First-principles data

We ran PET-OMat-S (machine-learned potential) on a neutral vacant silicon site in PdNi2Si2 (P4/mbm, #127) (supercell size: 30 atoms, reference: pure elements) and found that its E_form is 1.15 eV.